Crystal  Case  Functional  Remark  Result
gas-phase reaction IrCp(vtms)(CO) → IrCp(CO) + SiMe3(vinyl)  vtms: vinyltrimethylsilane  a collision-limit estimate on ωB97M-V//PBE0-D3(BJ)  not checked against measurements; a ground state's spin is unsure  common logarithm of an upper bound on the high-pressure-limit rate constant in s⁻¹ at 200 °C -6.9; common logarithm of an upper bound on the high-pressure-limit rate constant in s⁻¹ at 300 °C -2.0; common logarithm of an upper bound on the high-pressure-limit rate constant in s⁻¹ at 400 °C 1.4
the gas-phase reaction Si(NMe2)4 → Si(NMe2)3 + NMe2  -  a collision-limit estimate on PBE0-D3(BJ)  not checked against measurements  common logarithm of an upper bound on the high-pressure-limit rate constant in s⁻¹ at 200 °C -21.4; common logarithm of an upper bound on the high-pressure-limit rate constant in s⁻¹ at 300 °C -14.0; common logarithm of an upper bound on the high-pressure-limit rate constant in s⁻¹ at 400 °C -8.8
gas-phase reaction WF5(NiPr2) → WF5 + NiPr2  -  a collision-limit estimate on PBE0-D3(BJ)  not checked against measurements  common logarithm of an upper bound on the high-pressure-limit rate constant in s⁻¹ at 200 °C -10.1; common logarithm of an upper bound on the high-pressure-limit rate constant in s⁻¹ at 300 °C -4.7; common logarithm of an upper bound on the high-pressure-limit rate constant in s⁻¹ at 400 °C -1.0
gas-phase reaction LaCp3(CO) → LaCp3 + CO  -  a collision-limit estimate on PBE0-D3(BJ)  not checked against measurements  common logarithm of an upper bound on the high-pressure-limit rate constant in s⁻¹ at 200 °C 12.5